Relaxed structures from a DFT study of N on Si's site at the C core of the Lomer edge dislocation in SiC (F-43m)

They can include metastable forms and reference structures, such as a clean host or a free molecule. Learned potentials proposed many of the starting structures, and made any amorphous part.

The defect in the dipole's cell (C280NSi279, charge -1), relaxed in r2SCAN:
560
Lattice="15.3561 -15.482 -1.5404 15.3562 15.482 1.5401 0 0 12.3218" pbc="T T T"
Si 15.264 -13.821 0.003
C 13.837 -12.659 0.008
C 16.936 -12.728 0.002
Si 15.738 -9.401 0.003
Si 18.823 -9.445 0
Si 12.726 -9.325 0.012
Si 9.728 -9.208 0.01
C 20.428 -8.356 -0.002
C 14.267 -8.27 0.005
C 17.307 -8.309 0.001
C 8.19 -8.193 0.006
C 11.266 -8.206 0.008
Si 6.65 -5.158 0.004
Si 9.727 -5.157 0.006
Si 12.736 -5.068 0.005
Si 15.734 -4.988 0.002
Si 18.823 -4.95 -0.001
Si 21.967 -4.883 -0.006
Si 25.118 -4.882 -0.008
C 8.188 -4.173 0.005
C 5.178 -4.056 0.003
C 11.198 -4.055 0.005
C 14.166 -3.905 0.003
C 17.217 -3.861 0
C 20.342 -3.792 -0.004
C 26.745 -3.789 -0.007
C 23.545 -3.693 -0.009
Si 7.036 -1.035 0.004
Si 9.338 -1.034 0.004
Si 4.17 -0.674 0.002
Si 12.203 -0.674 0.002
Si 1.11 -0.58 0.003
Si 15.255 -0.581 0.001
Si 18.353 -0.517 -0.002
Si 28.704 -0.515 0.001
Si 21.521 -0.373 -0.017
Si 25.496 -0.362 -0.009
C 15.057 -14.906 1.544
Si 14.055 -11.568 1.546
Si 17.112 -11.634 1.542
C 18.751 -10.564 1.54
C 15.651 -10.494 1.543
Si 8.189 -7.179 1.546
Si 11.272 -7.183 1.548
Si 14.285 -7.196 1.545
Si 17.324 -7.193 1.541
Si 20.434 -7.204 1.537
Si 23.542 -7.208 1.535
C 6.642 -6.174 1.544
C 9.735 -6.173 1.546
C 12.777 -6.116 1.545
C 15.787 -6.084 1.542
C 18.867 -6.077 1.539
C 21.988 -6.038 1.535
Si 8.188 -3.17 1.545
Si 5.25 -3.013 1.543
Si 11.128 -3.012 1.545
Si 14.046 -2.819 1.543
Si 17.102 -2.758 1.541
Si 20.26 -2.665 1.537
Si 26.823 -2.658 1.531
Si 23.543 -2.533 1.528
C 6.771 -2.046 1.544
C 9.605 -2.045 1.544
C 3.926 -1.757 1.542
C 12.45 -1.757 1.543
C 15.472 -1.67 1.541
C 18.568 -1.613 1.538
C 28.522 -1.61 1.54
C 21.782 -1.478 1.527
C 25.308 -1.465 1.529
Si 6.226 1.437 1.541
Si 10.149 1.435 1.541
Si 3.026 1.598 1.542
Si 13.34 1.597 1.54
Si 16.439 1.659 1.539
Si 27.546 1.739 1.55
Si 19.481 1.752 1.538
Si 22.347 2.05 1.505
C 8.183 2.411 1.54
C 4.766 2.655 1.541
C 11.602 2.657 1.539
C 14.777 2.757 1.539
C 17.847 2.825 1.539
C 20.778 3.027 1.534
Si 6.62 5.943 1.538
Si 9.753 5.943 1.537
Si 12.905 6.037 1.537
Si 15.988 6.081 1.539
Si 19.002 6.155 1.539
Si 22.014 6.266 1.543
C 8.186 7.108 1.536
C 11.3 7.128 1.536
C 14.421 7.177 1.538
C 17.462 7.213 1.54
C 20.471 7.268 1.541
Si 18.997 10.411 1.541
Si 12.906 10.533 1.536
Si 15.998 10.493 1.539
C 14.514 11.622 1.539
C 17.566 11.576 1.541
C 12.67 -10.371 1.555
C 26.196 2.977 1.648
C 23.723 3.213 1.587
N 24.85 2.302 1.808
Si 25.562 -0.3 3.024
C 24.449 1.232 3.005
Si 15.311 -13.82 3.084
C 13.914 -12.652 3.087
C 16.964 -12.726 3.083
Si 15.744 -9.398 3.084
Si 18.826 -9.444 3.08
Si 12.737 -9.313 3.095
Si 9.729 -9.196 3.097
C 20.43 -8.356 3.078
C 14.275 -8.263 3.088
C 17.311 -8.307 3.081
C 8.187 -8.189 3.088
C 11.271 -8.201 3.091
Si 6.649 -5.159 3.085
Si 9.727 -5.158 3.087
Si 12.737 -5.068 3.086
Si 15.735 -4.988 3.083
Si 18.824 -4.949 3.078
Si 21.968 -4.882 3.074
Si 25.117 -4.88 3.072
C 8.188 -4.174 3.085
C 5.178 -4.057 3.083
C 11.198 -4.056 3.085
C 14.167 -3.906 3.084
C 17.219 -3.861 3.08
C 20.343 -3.791 3.075
C 26.742 -3.784 3.07
C 23.543 -3.69 3.07
Si 7.038 -1.035 3.084
Si 9.34 -1.035 3.084
Si 4.174 -0.675 3.082
Si 12.207 -0.674 3.082
Si 1.12 -0.581 3.081
Si 15.264 -0.581 3.08
Si 18.381 -0.516 3.078
Si 28.732 -0.516 3.081
Si 21.612 -0.354 3.06
C 5.893 0.378 3.082
C 10.485 0.377 3.081
C 2.791 0.515 3.083
C 13.588 0.515 3.08
C 16.685 0.575 3.079
C 19.801 0.671 3.078
C 27.326 0.667 3.09
C 22.831 1.094 3.054
Si 8.186 3.579 3.079
Si 4.901 3.762 3.08
Si 11.471 3.763 3.079
Si 14.615 3.85 3.078
Si 17.67 3.913 3.078
Si 20.629 4.086 3.072
Si 26.47 4.111 3.121
Si 23.559 4.287 3.091
C 6.592 4.781 3.079
C 9.779 4.781 3.078
C 12.976 4.921 3.078
C 16.077 4.99 3.078
C 19.071 5.098 3.076
C 22.027 5.26 3.076
C 25.074 5.283 3.099
Si 11.294 8.279 3.076
Si 14.406 8.289 3.078
Si 17.446 8.284 3.079
Si 20.463 8.293 3.08
C 9.742 9.446 3.074
C 12.863 9.408 3.076
C 15.945 9.399 3.079
C 18.957 9.362 3.08
Si 14.629 12.725 3.078
Si 17.687 12.662 3.081
C 16.261 13.813 3.081
C 15.065 -14.906 4.623
Si 14.073 -11.562 4.628
Si 17.122 -11.631 4.623
C 18.757 -10.562 4.621
C 15.663 -10.49 4.625
C 12.681 -10.367 4.637
Si 8.187 -7.179 4.629
Si 11.274 -7.182 4.632
Si 14.288 -7.194 4.629
Si 17.325 -7.193 4.622
Si 20.435 -7.204 4.618
Si 23.542 -7.207 4.615
C 6.64 -6.174 4.626
C 9.734 -6.173 4.628
C 12.779 -6.116 4.628
C 15.788 -6.083 4.625
C 18.868 -6.077 4.619
C 21.989 -6.038 4.614
Si 8.189 -3.172 4.625
Si 5.25 -3.014 4.624
Si 11.128 -3.013 4.625
Si 14.047 -2.82 4.623
Si 17.102 -2.757 4.62
Si 20.262 -2.661 4.612
Si 26.82 -2.646 4.6
Si 23.541 -2.525 4.605
C 6.772 -2.047 4.624
C 9.605 -2.046 4.624
C 3.928 -1.758 4.622
C 12.45 -1.757 4.623
C 15.472 -1.67 4.621
C 18.57 -1.612 4.618
C 28.526 -1.609 4.618
C 21.786 -1.471 4.605
C 25.3 -1.43 4.581
Si 6.234 1.437 4.622
Si 10.148 1.435 4.621
Si 3.045 1.598 4.622
Si 13.335 1.597 4.62
Si 16.427 1.659 4.619
Si 19.452 1.754 4.618
Si 27.649 1.762 4.63
Si 22.277 2.092 4.603
Si 24.85 2.126 4.637
C 8.185 2.41 4.62
C 4.776 2.655 4.622
C 11.6 2.656 4.619
C 14.77 2.758 4.619
C 17.826 2.827 4.619
C 20.716 3.045 4.614
C 23.55 3.343 4.634
Si 6.621 5.943 4.618
Si 9.753 5.942 4.617
Si 12.904 6.037 4.617
Si 15.986 6.082 4.618
Si 18.999 6.157 4.617
Si 22.008 6.272 4.622
C 8.187 7.108 4.616
C 11.299 7.128 4.616
C 14.42 7.177 4.617
C 17.46 7.214 4.618
C 20.466 7.271 4.619
Si 18.997 10.41 4.621
Si 12.905 10.536 4.615
Si 15.997 10.493 4.619
C 14.514 11.623 4.618
C 17.566 11.576 4.621
C 26.402 3.066 4.657
C 26.74 -3.78 6.143
C 23.545 -3.689 6.146
Si 25.533 -0.358 6.144
C 22.728 1.071 6.143
C 24.359 1.073 6.134
Si 15.311 -13.821 6.164
C 13.913 -12.653 6.166
C 16.965 -12.726 6.163
Si 15.746 -9.398 6.166
Si 18.827 -9.443 6.161
Si 12.737 -9.317 6.178
Si 9.729 -9.202 6.175
C 20.43 -8.355 6.159
C 14.275 -8.265 6.171
C 17.312 -8.307 6.163
C 8.187 -8.192 6.17
C 11.271 -8.204 6.173
Si 6.649 -5.161 6.167
Si 9.727 -5.159 6.169
Si 12.737 -5.069 6.168
Si 15.734 -4.989 6.165
Si 18.824 -4.949 6.158
Si 21.967 -4.881 6.152
Si 25.117 -4.88 6.15
C 8.187 -4.175 6.166
C 5.178 -4.058 6.165
C 11.198 -4.057 6.167
C 14.167 -3.906 6.165
C 17.218 -3.862 6.161
C 20.343 -3.79 6.153
Si 7.039 -1.036 6.164
Si 9.339 -1.035 6.164
Si 4.176 -0.676 6.163
Si 12.203 -0.674 6.163
Si 1.123 -0.583 6.162
Si 15.256 -0.582 6.161
Si 18.36 -0.517 6.159
Si 28.73 -0.516 6.161
Si 21.554 -0.366 6.15
C 5.896 0.378 6.162
C 10.483 0.378 6.162
C 2.796 0.515 6.163
C 13.583 0.515 6.161
C 16.671 0.575 6.16
C 19.767 0.672 6.158
C 27.325 0.675 6.163
Si 8.187 3.579 6.159
Si 4.906 3.762 6.161
Si 11.47 3.763 6.159
Si 14.61 3.851 6.159
Si 17.66 3.916 6.158
Si 20.613 4.098 6.157
Si 26.485 4.113 6.187
Si 23.545 4.302 6.172
C 6.594 4.782 6.159
C 9.779 4.781 6.158
C 12.973 4.921 6.158
C 16.07 4.992 6.158
C 19.058 5.106 6.158
C 22.013 5.275 6.166
C 25.077 5.279 6.175
Si 11.294 8.279 6.155
Si 14.404 8.29 6.157
Si 17.445 8.284 6.159
Si 20.46 8.293 6.162
C 9.742 9.446 6.153
C 12.862 9.409 6.154
C 15.944 9.399 6.159
C 18.955 9.362 6.161
Si 14.632 12.724 6.16
Si 17.689 12.66 6.162
C 16.264 13.812 6.161
C 15.062 -14.907 7.702
Si 14.066 -11.568 7.709
Si 17.118 -11.633 7.704
C 18.755 -10.563 7.702
C 15.657 -10.493 7.706
C 12.668 -10.381 7.717
Si 8.187 -7.184 7.712
Si 11.272 -7.186 7.713
Si 14.283 -7.2 7.713
Si 17.323 -7.194 7.703
Si 20.434 -7.204 7.698
Si 23.542 -7.207 7.695
C 6.641 -6.176 7.709
C 9.734 -6.175 7.71
C 12.777 -6.117 7.71
C 15.785 -6.086 7.707
C 18.866 -6.077 7.699
C 21.988 -6.038 7.694
Si 8.188 -3.17 7.706
Si 5.25 -3.014 7.704
Si 11.127 -3.012 7.706
Si 14.045 -2.82 7.704
Si 17.099 -2.759 7.701
Si 20.256 -2.667 7.694
Si 26.827 -2.667 7.689
Si 23.541 -2.539 7.689
C 6.771 -2.046 7.704
C 9.604 -2.046 7.705
C 3.929 -1.758 7.703
C 12.449 -1.757 7.704
C 15.469 -1.67 7.702
C 18.563 -1.614 7.698
C 28.526 -1.612 7.699
C 21.774 -1.482 7.689
C 25.314 -1.482 7.68
Si 6.235 1.438 7.702
Si 10.146 1.436 7.701
Si 3.046 1.598 7.703
Si 13.331 1.597 7.7
Si 16.419 1.66 7.7
Si 19.438 1.756 7.697
Si 27.646 1.758 7.707
Si 22.254 2.086 7.687
Si 24.831 2.088 7.678
C 8.185 2.41 7.7
C 4.777 2.655 7.702
C 11.598 2.657 7.7
C 14.765 2.759 7.699
C 17.816 2.83 7.699
C 20.701 3.048 7.695
C 26.385 3.049 7.714
C 23.542 3.325 7.697
Si 6.621 5.944 7.699
Si 9.752 5.943 7.697
Si 12.902 6.038 7.698
Si 15.983 6.083 7.699
Si 18.993 6.161 7.7
Si 22.001 6.277 7.708
C 8.187 7.109 7.696
C 11.298 7.129 7.696
C 14.417 7.178 7.697
C 17.455 7.217 7.7
C 20.461 7.275 7.705
Si 18.998 10.407 7.704
Si 12.905 10.537 7.691
Si 15.998 10.491 7.7
C 14.515 11.622 7.699
C 17.568 11.574 7.703
Si 15.3 -13.823 9.244
C 13.899 -12.659 9.247
C 16.958 -12.728 9.243
Si 15.738 -9.403 9.248
Si 18.823 -9.445 9.242
C 20.428 -8.356 9.239
C 17.306 -8.309 9.244
Si 6.65 -5.158 9.247
Si 9.727 -5.157 9.248
Si 12.736 -5.068 9.248
Si 15.733 -4.989 9.245
Si 18.821 -4.951 9.239
Si 21.966 -4.884 9.234
Si 25.119 -4.884 9.232
C 8.187 -4.173 9.246
C 5.178 -4.056 9.245
C 11.197 -4.055 9.246
C 14.166 -3.905 9.245
C 17.216 -3.862 9.241
C 20.339 -3.795 9.234
C 26.748 -3.795 9.229
C 23.542 -3.697 9.23
Si 7.038 -1.035 9.244
Si 9.338 -1.035 9.245
Si 4.175 -0.675 9.243
Si 12.202 -0.674 9.243
Si 1.121 -0.583 9.243
Si 15.253 -0.582 9.242
Si 18.356 -0.518 9.239
Si 28.726 -0.518 9.24
Si 21.549 -0.371 9.23
Si 25.529 -0.374 9.225
C 5.894 0.378 9.243
C 10.481 0.378 9.242
C 2.795 0.515 9.243
C 13.581 0.516 9.241
C 16.668 0.576 9.24
C 19.762 0.671 9.236
C 27.321 0.67 9.24
C 22.726 1.062 9.215
C 24.356 1.058 9.186
Si 8.186 3.579 9.24
Si 4.904 3.762 9.242
Si 11.468 3.764 9.239
Si 14.608 3.852 9.239
Si 17.656 3.917 9.239
Si 20.606 4.099 9.236
Si 23.542 4.284 9.24
C 6.593 4.782 9.24
C 9.778 4.782 9.238
C 12.972 4.922 9.238
C 16.068 4.993 9.239
C 19.054 5.108 9.239
C 22.014 5.266 9.246
Si 11.294 8.279 9.235
Si 14.405 8.29 9.237
Si 17.446 8.283 9.243
C 9.742 9.446 9.232
C 12.863 9.409 9.233
C 15.945 9.399 9.241
C 18.958 9.359 9.247
Si 14.633 12.723 9.24
Si 17.69 12.66 9.243
C 16.265 13.811 9.242
Si 12.718 -9.337 9.264
Si 9.727 -9.214 9.253
C 14.262 -8.277 9.255
C 8.19 -8.199 9.252
C 11.265 -8.21 9.253
Si 26.468 4.092 9.261
C 25.071 5.268 9.251
Si 20.464 8.287 9.251
Si 24.807 2.057 10.744
C 15.043 -14.907 10.784
Si 14.045 -11.577 10.791
Si 17.107 -11.635 10.784
C 18.748 -10.564 10.783
C 15.643 -10.498 10.787
C 12.636 -10.409 10.813
Si 8.189 -7.181 10.788
Si 11.271 -7.185 10.79
Si 14.283 -7.198 10.789
Si 17.322 -7.194 10.783
Si 20.433 -7.204 10.779
Si 23.542 -7.208 10.776
C 6.642 -6.174 10.786
C 9.734 -6.173 10.788
C 12.776 -6.117 10.788
C 15.784 -6.085 10.785
C 18.865 -6.078 10.78
C 21.988 -6.038 10.776
Si 8.188 -3.17 10.786
Si 5.25 -3.013 10.785
Si 11.127 -3.012 10.786
Si 14.044 -2.819 10.785
Si 17.098 -2.758 10.781
Si 20.255 -2.67 10.774
Si 26.826 -2.67 10.769
Si 23.544 -2.538 10.769
C 6.771 -2.045 10.785
C 9.604 -2.045 10.786
C 3.927 -1.756 10.784
C 12.448 -1.756 10.784
C 15.468 -1.67 10.782
C 18.562 -1.613 10.779
C 28.521 -1.611 10.78
C 21.77 -1.486 10.768
C 25.316 -1.494 10.761
Si 6.231 1.438 10.783
Si 10.145 1.436 10.782
Si 3.04 1.598 10.783
Si 13.331 1.598 10.781
Si 16.418 1.66 10.78
Si 27.628 1.747 10.788
Si 19.434 1.754 10.776
Si 22.241 2.082 10.754
C 8.184 2.41 10.781
C 4.773 2.655 10.783
C 11.598 2.657 10.78
C 14.765 2.759 10.78
C 17.815 2.829 10.779
C 20.695 3.047 10.771
C 26.36 3.028 10.799
C 23.538 3.311 10.769
Si 6.62 5.944 10.78
Si 9.752 5.943 10.778
Si 12.904 6.038 10.779
Si 15.986 6.082 10.781
Si 19.001 6.154 10.785
Si 22.02 6.25 10.8
C 8.186 7.109 10.777
C 11.299 7.129 10.777
C 14.419 7.178 10.779
C 17.461 7.213 10.783
C 20.476 7.258 10.795
Si 18.997 10.41 10.785
Si 12.908 10.531 10.775
Si 15.999 10.492 10.781
C 14.515 11.622 10.781
C 17.567 11.576 10.783
C 24.216 0.911 12.088
C 5.89 0.378 12.323
C 10.482 0.378 12.323
C 2.786 0.515 12.324
C 13.583 0.516 12.322
C 16.67 0.575 12.32
C 19.76 0.669 12.317
C 27.278 0.663 12.323
C 22.718 1.039 12.262
Si 8.185 3.579 12.321
Si 4.899 3.761 12.323
Si 11.47 3.763 12.32
Si 14.614 3.85 12.321
Si 17.669 3.913 12.321
Si 20.629 4.081 12.323
Si 23.589 4.223 12.337
C 6.591 4.781 12.321
C 9.778 4.782 12.319
C 12.975 4.921 12.319
C 16.076 4.99 12.321
C 19.072 5.097 12.324
C 25.071 5.263 12.333
Si 11.295 8.279 12.317
Si 14.406 8.289 12.319
Si 17.447 8.284 12.322
Si 20.464 8.292 12.326
C 9.742 9.445 12.315
C 12.864 9.407 12.317
C 15.946 9.399 12.321
C 18.958 9.362 12.324
Si 14.63 12.725 12.321
Si 17.687 12.662 12.323
C 16.262 13.813 12.324
Si 26.424 4.046 12.365
C 22.053 5.223 12.351
